DFT results

Li4(OH)3I in P2_1/m, no. 11; r2SCAN; electron density of states mass 0.49 m_e; effective density of conduction states at 300 K 8.6e+18 per cm³; distance to the next conduction band 1.25 eV; hole mass 7.1 m_e; hole density of states mass 12 m_e; effective density of valence states at 300 K 1e+21 per cm³
AgInF4 in C2/c, no. 15; r2SCAN shifted to the HSE06 gap; refractive index at 589 nm (at 58° from a) 1.60; refractive index at 589 nm (along b) 1.60; refractive index at 589 nm (at 19° from c) 1.61
YNi2IrB in P4/mmm; r2SCAN; magnetic moment 0.00 μB per atom
Mn3FeO8 in P6_3mc, no. 186; r2SCAN+U; electron density of states mass 7.9 m_e; effective density of conduction states at 300 K 5.6e+20 per cm³; distance to the next conduction band of its spin 0.07 eV; distance to the conduction bottom of the other spin 0.90 eV; hole mass 14 m_e; hole density of states mass 12 m_e